Simulation summary

formula, space group, case, functional, remark, result
GeLiRuTa, F-43m, -, DFT-PBEsol, without LO-TO splitting, highest zone-center phonon frequency 443 cm⁻¹
GeNb2SiTa2, P4mm, -, DFT-PBEsol, -, density of states within about 0.2 eV of the Fermi level 0.499 states/eV per atom
Li2NaTaS4, P-42m, +1.5% biaxial strain in the (001) plane, MACE-MPA-0 (machine-learned potential), -, volume 33.3 Å³ per atom
Ba2Mg4P2SbAs, I4mm, -, DFT-PBEsol, -, lowest optical phonon at the zone centre (negative if imaginary) 60.71 cm⁻¹
HfO6Sc2Sr, P-3m1, -, DFT-PBEsol, -, elastic constant C33 261.6 GPa; elastic constant C44 46.62 GPa; Poisson's ratio (Hill average) 0.350; longitudinal speed of sound in a polycrystal 6.266 km/s; transverse speed of sound in a polycrystal 3.006 km/s; elastic Debye temperature 424.0 K
AsClSe, P3m1, under 1 GPa, PET-MAD-S 1.6+D3(BJ) (machine-learned potential), -, volume 23.0 Å³ per atom
Al3As2CuSe2, P-4m2, -, DFT-r2SCAN, doubtful, mean electron effective mass 0.44 electron masses
Cd4SSe2Te3Zn2, P1, -, DFT-HSE06, -, computed band gap 1.62 eV
Cu4Si2Y, I4/mmm, -, DFT-PBEsol, without LO-TO splitting, highest zone-center phonon frequency 421 cm⁻¹
ordered Mo0.5W0.5Co3, Cmmm, -, DFT-r2SCAN, doubtful, bulk modulus 267 GPa
Ge7PbSn4, P3m1, -, DFT-PBEsol, -, volume 28.1 Å³ per atom
CsI2Tl, R3m, -, DFT (LDA), -, volume 45.4 Å³ per atom
Y4AgAl3, Pmmm, -, DFT-r2SCAN, -, resistivity at 300 K 56.9 μΩ cm
Pb2GaNbO6, P4/mmm, -, DFT-PBEsol, -, elastic Debye temperature 460.1 K
HgMgS4Zn2, R3m, "biaxial ε∥ = -2.4%, (0001) plane", r2SCAN+D4, -, volume 21.0 Å³ per atom
CaLaPdZn, Amm2, -, DFT-r2SCAN, -, volume 25.7 Å³ per atom
CsKSe, P4/nmm, -, r2SCAN+rVV10, doubtful: it includes the strain energy of another functional's geometry, formation energy -1.31 eV per atom
BY2, R-3m, at the lattice parameters of Y2C, DFT-HSE06, -, lowest optical phonon at the zone centre (negative if imaginary) -192.0 cm⁻¹
O4SbSc, C2/m, -, DFT-HSE06, -, mean distance from the Sb site to its 6 nearest neighbours 1.983 Å
beryllium monosulfide, P-3m1, "biaxial ε∥ = -3%, (0001) plane", HSE06+D3, -, lowest optical phonon at the zone centre (negative if imaginary) 176.8 cm⁻¹
CuAl3P2Te2, P-4m2, -, PET-OMat-S+D3(BJ) (machine-learned potential), -, bulk modulus 71 GPa
Ba2LiPd, R3m, -, vdW-DF-C09, -, volume 34.2 Å³ per atom
AuCaGa6, P4/mmm, -, optB86b-vdW, -, density of states within about 0.2 eV of the Fermi level 0.268 states/eV per atom
Ta2PtCu3, R-3m, -, DFT-HSE06, -, computed band gap 0.00 eV